| Formula | Space group | System | Theory | Remark | Result |
|---|---|---|---|---|---|
| Pb3Ge7C2 | Cm | on the lattice of Sn3Ge7C2 | GGA-PBEsol | - | calculated bandgap energy 0.00 eV |
| rhombohedral Ag2TaNbO6 | #148 | - | HSE03 | - | calculated Eg^dir 2.619 eV |
| tetragonal LuTaO4 | #119 | - | LDA | - | bulk modulus 191 GPa |
| tetragonal HfZr2TiS8 | #115 | - | GGA-PBEsol | doubtful: it includes the strain energy of another functional's geometry | E_f -1.28 eV atom⁻¹ |
| Sr3Zr2SnO9 | P4/mmm | - | GGA-PBEsol | - | E_f -3.02 eV atom⁻¹ |
| CuPt-ordered In2PAs | R3m | -2% biaxial strain in the (0001) plane | GGA-PBEsol | without LO-TO splitting | ω_max(Γ) 311 1/cm |
| monoclinic SnGeSi2O8 | #10 | - | HSE06@PBE | - | calculated bandgap energy 4.01 eV |
| InS | - | sheet, uniaxial ε = +3% along the shortest lattice translation | GGA-PBEsol | - | electron affinity χ 4.61 eV |